{"compound": "Re at the (10-12)[1-210] symmetric tilt grain boundary in hcp Ru", "system": "substituting for Ru 1.3 Å from the boundary plane, one solute atom per 0.69 nm²", "method": "r2SCAN", "remark": "this method missed its lab check", "E_seg relative to a substitutional site in bulk Ru (negative if bound) [eV]": -0.05}